DFT results

| Crystal | Symmetry | Method | Formation energy [eV/atom] |
|---|---|---|---|
| Th3As4 | Pnma | r²SCAN+rVV10 | -1.40 |